Calculated properties

Zr6N5 in R-3m / DFT-r2SCAN / relative width of the superconducting gap distribution on the Fermi surface (r2SCAN functional) 46 % / ξ_clean 85 nm / defect-free London length λL with the r2SCAN functional 62 nm / r2SCAN product λ⟨ω²⟩ of EPC constant and mean square phonon frequency 830 meV² / ω_log (r2SCAN) 27.8 meV
AsTeSe4 in C2/m / r2SCAN+rVV10 / ΔEf 0.01 eV atom⁻¹
CuCdPtO4 in P2/m / r2SCAN+rVV10 / ΔEf -0.70 eV atom⁻¹
Ba2Pd2Au in Cmce / DFT-PBEsol / K0 57 GPa
Ag4Pd4Au2Po4Te7 in R-3m / r2SCAN+rVV10 / K0 78 GPa
Li2PtSi3(11-22) in P63/mmc / DFT-r2SCAN / WF 4.39 eV
pyrite-type SiP2 in Pa-3 / DFT-r2SCAN / magnetization M 0.00 μB per atom
As2Te2Se in P21, temperature: 300 / derived from AMSET without the carriers' screening of phonons (r2SCAN's bands fitted to HSE06's, with spin-orbit coupling), and from the phonons' Boltzmann equation (r2SCAN+rVV10) / n-type zT_max at 600 K with κ_lat extrapolated from 300 K 2.01